Simulation summary

| compound | symmetry | case | functional | remark | workfunction ϕ [eV] |
|---|---|---|---|---|---|
| tetragonal Pt<sub>2</sub>Si (diplatinum silicide) | I4/mmm | freestanding [110]-oriented nanowire, 0.92 nm in diameter,, 24 atoms/cell, cell formula Pt<sub>16</sub>Si<sub>8</sub> | RPBE on rescaled r²SCAN geometries | this method missed its lab check on elements' work functions; counted from a Fermi level inside its gap | 4.84 |
| tetragonal Ru-Al compound Ru<sub>2</sub>Al<sub>3</sub> | I4/mmm | unsupported (001) film with a thickness of 0.71 nm, made, 5 atomic layers thick, Al surface and Ru subsurface layers on each side, 1.26 Å apart before relaxation | PBEsol on rescaled r²SCAN geometries | this method missed its lab check on elements' work functions | 3.40 |